First-principles data

Formula & Space group & Theory & Result \\
\hline
rhombohedral BiFeO3 & R3c & r2SCANh & formation enthalpy -1.5 eV per atom \\
BiRhSe & #198 & r2SCAN+rVV10 & atomic volume 21 Å^3/atom \\